Calculated properties

Formula	Case	Method	Remark	Result
pristine (10-10) face of GaN	ordered monolayer of the sulfonic acid C10H5F17O3S (R-SO3H → RSO3* + H*, R = 1H,1H,2H,2H-perfluorodecyl, H* on a surface anion), 2.43 molecules per nm², 2 per cell	optB88-vdW on rev-vdW-DF2 geometries	this kind of calculation missed its lab check; such changes were mostly too negative	change in work function after coating, taken as the vacuum-level step with band bending neglected -0.08 eV
bare MgO(100)	ordered monolayer of the phosphonic acid C8H19O3P (R-PO(OH)2 → RPO3H* + H*, R = octyl, H* on a surface anion), 4.55 molecules per nm², 2 per cell	BEEF-vdW on rev-vdW-DF2 geometries	this kind of calculation missed its lab check; such changes were mostly too negative; protons moved, so the layer isn't quite the equation's product; the molecules pull a cation off the surface, and may etch it	change in work function after coating, taken as the vacuum-level step with band bending neglected 0.19 eV
bare Pt(111)	ordered monolayer of the phosphonic acid C12H27O3P (R-PO(OH)2 → RPO3H* + ½ H2, R = dodecyl), 3.75 molecules per nm², 1 per cell	rev-vdW-DF2	this kind of calculation missed its lab check; such changes were mostly too negative	work-function modification Δϕ due to the coating -1.80 eV
bare CoSi2(111), ending in a Si-Co-Si trilayer	ordered monolayer of the amine C10H6F17N (R-NH2 → RNH2*, R = 1H,1H,2H,2H-perfluorodecyl), 3.28 molecules per nm², 2 per cell	optB88-vdW on rev-vdW-DF2 geometries	this kind of calculation missed its lab check; such changes were mostly too negative; noisy by about 0.05 eV	work-function modification Δϕ due to the coating -1.85 eV
clean Co(0001) single-crystal surface	ordered monolayer of the carboxylic acid C13H23F3O2 (R-COOH → RCOO* + ½ H2, R = 12,12,12-trifluorododecyl), 3.17 molecules per nm², 1 per cell	r2SCAN+rVV10 on rev-vdW-DF2 geometries	this kind of calculation missed its lab check; such changes were mostly too negative	work-function modification Δϕ due to the coating -0.65 eV
bare Ru(0001)	ordered monolayer of the alcohol C10H5F17O (R-OH → RO* + ½ H2, R = 1H,1H,2H,2H-perfluorodecyl), 2.65 molecules per nm², 1 per cell	optB88-vdW on rev-vdW-DF2 geometries	this kind of calculation missed its lab check; such changes were mostly too negative; noisy by about 0.05 eV	work-function modification Δϕ due to the coating -0.70 eV
H-terminated Ge(100)-(2×1) (one H per dimer atom)	ordered monolayer of the alkene C14H12 (Ge-H* + R-CH=CH2 → Ge-CH2CH2R*, R = biphenyl-4-yl), 3.13 molecules per nm², 2 per cell	optB88-vdW on rev-vdW-DF2 geometries	this kind of calculation missed its lab check; such changes were mostly too negative	change in work function after coating, taken as the vacuum-level step with band bending neglected -0.56 eV
bare RuAl(110)	ordered monolayer of the phosphonic acid C10H6F17O3P (R-PO(OH)2 → RPO3H* + ½ H2, R = 1H,1H,2H,2H-perfluorodecyl), 2.28 molecules per nm², 2 per cell	BEEF-vdW on rev-vdW-DF2 geometries	this kind of calculation missed its lab check; r2SCAN+rVV10's magnetism here may be an artefact; such changes were mostly too negative	work-function modification Δϕ due to the coating -1.28 eV
clean wurtzite ZnO(10-10)	ordered monolayer of the amine C18H39N (R-NH2 → RNH2*, R = octadecyl), 3.98 molecules per nm², 2 per cell	r2SCAN+rVV10 on rev-vdW-DF2 geometries	this kind of calculation missed its lab check; such changes were mostly too negative	change in work function after coating, taken as the vacuum-level step with band bending neglected -2.44 eV
clean rutile GeO<sub>2</sub> (110) surface	ordered monolayer of the phosphonic acid C4H11O3P (R-PO(OH)2 → RPO3H* + H*, R = butyl, H* on a surface anion), 2.8 molecules per nm², 1 per cell	BEEF-vdW on rev-vdW-DF2 geometries	this kind of calculation missed its lab check; sensitive to the slab's thickness; such changes were mostly too negative	change in work function after coating, taken as the vacuum-level step with band bending neglected -2.31 eV
pristine (110) face of NiAl	ordered monolayer of the carboxylic acid C12H25NO2 (R-COOH → RCOO* + ½ H2, R = 11-aminoundecyl), 4.33 molecules per nm², 1 per cell	BEEF-vdW on rev-vdW-DF2 geometries	this kind of calculation missed its lab check; such changes were mostly too negative	work-function modification Δϕ due to the coating -2.48 eV
pristine (10-10) face of AlN	ordered monolayer of the carboxylic acid C12H24O3 (R-COOH → RCOO* + H*, R = 11-hydroxyundecyl, H* on a surface anion), 4.32 molecules per nm², 2 per cell	optB88-vdW on rev-vdW-DF2 geometries	this kind of calculation missed its lab check; such changes were mostly too negative	change in work function after coating, taken as the vacuum-level step with band bending neglected -0.46 eV
bare rutile TiO2(110)	ordered monolayer of the carboxylic acid C3H6O2 (R-COOH → RCOO* + H*, R = ethyl, H* on a surface anion), 3.49 molecules per nm², 2 per cell	BEEF-vdW on rev-vdW-DF2 geometries	this kind of calculation missed its lab check; sensitive to the slab's thickness; such changes were mostly too negative; protons moved, so the layer isn't quite the equation's product	change in work function after coating, taken as the vacuum-level step with band bending neglected -1.81 eV
clean Ir(111) single-crystal surface	ordered monolayer of the carboxylic acid C12H24O2 (R-COOH → RCOO* + ½ H2, R = undecyl), 4.49 molecules per nm², 2 per cell	rev-vdW-DF2	this kind of calculation missed its lab check; such changes were mostly too negative	work-function modification Δϕ due to the coating -2.03 eV
bare Rh(111)	ordered monolayer of the thiol C6H5F9S (R-SH → RS* + ½ H2, R = 1H,1H,2H,2H-perfluorohexyl), 2.3 molecules per nm², 1 per cell	optB88-vdW on rev-vdW-DF2 geometries	this kind of calculation missed its lab check; such changes were mostly too negative; noisy by about 0.05 eV	work-function modification Δϕ due to the coating -0.05 eV
diamond(111), with one H on each top C atom	ordered monolayer of the alkene C6H12 (C-H* + R-CH=CH2 → C-CH2CH2R*, R = butyl), 3.65 molecules per nm², 1 per cell	optB88-vdW on rev-vdW-DF2 geometries	this kind of calculation missed its lab check; such changes were mostly too negative	change in work function after coating, taken as the vacuum-level step with band bending neglected -0.28 eV
bare WC(0001), ending in W	ordered monolayer of the thiol C18H38S (R-SH → RS* + ½ H2, R = octadecyl), 4.55 molecules per nm², 1 per cell	optB88-vdW on rev-vdW-DF2 geometries	this kind of calculation missed its lab check; such changes were mostly too negative; noisy by about 0.05 eV	work-function modification Δϕ due to the coating -2.23 eV
clean Ta(110) single-crystal surface	ordered monolayer of the phosphonic acid C11H23O3P (R-PO(OH)2 → RPO3H* + ½ H2, R = undec-10-enyl), 5.21 molecules per nm², 2 per cell	BEEF-vdW on rev-vdW-DF2 geometries	this kind of calculation missed its lab check; such changes were mostly too negative	work-function modification Δϕ due to the coating -2.27 eV
clean rutile SnO<sub>2</sub> (110) surface	ordered monolayer of the carboxylic acid C12H22O2 (R-COOH → RCOO* + H*, R = undec-10-enyl, H* on a surface anion), 3.11 molecules per nm², 2 per cell	optB88-vdW on rev-vdW-DF2 geometries	this kind of calculation missed its lab check; sensitive to the slab's thickness; such changes were mostly too negative	change in work function after coating, taken as the vacuum-level step with band bending neglected -1.67 eV
bare TiC(100)	ordered monolayer of the carboxylic acid C5H10O2 (R-COOH → RCOO* + ½ H2, R = butyl), 5.36 molecules per nm², 1 per cell	rev-vdW-DF2	this kind of calculation missed its lab check; such changes were mostly too negative	work-function modification Δϕ due to the coating -0.37 eV
bare ZrN(100)	ordered monolayer of the thiol C12H26S (R-SH → RS* + ½ H2, R = dodecyl), 3.82 molecules per nm², 2 per cell	r2SCAN+rVV10 on rev-vdW-DF2 geometries	this kind of calculation missed its lab check; such changes were mostly too negative	work-function modification Δϕ due to the coating 1.10 eV
clean Ta-terminated θ-TaN(0001)	ordered monolayer of the carboxylic acid C7H6O2 (R-COOH → RCOO* + ½ H2, R = phenyl), 3.36 molecules per nm², 1 per cell	optB88-vdW on rev-vdW-DF2 geometries	this kind of calculation missed its lab check; such changes were mostly too negative; noisy by about 0.05 eV; a carboxylate has bent over, and binds through its carbon too	work-function modification Δϕ due to the coating -1.90 eV
clean Al(111) single-crystal surface	ordered monolayer of the phosphonic acid C18H39O3P (R-PO(OH)2 → RPO3* + H2, R = octadecyl), 3.63 molecules per nm², 1 per cell	BEEF-vdW on rev-vdW-DF2 geometries	this kind of calculation missed its lab check; such changes were mostly too negative; a thicker slab binds a little more weakly	work-function modification Δϕ due to the coating -1.04 eV
clean Ag(111) single-crystal surface	ordered monolayer of the thiol C11H22S (R-SH → RS* + ½ H2, R = undec-10-enyl), 5.56 molecules per nm², 2 per cell	r2SCAN+rVV10 on rev-vdW-DF2 geometries	this kind of calculation missed its lab check; without the metal adatoms that real thiolates bind; such changes were mostly too negative	work-function modification Δϕ due to the coating -0.20 eV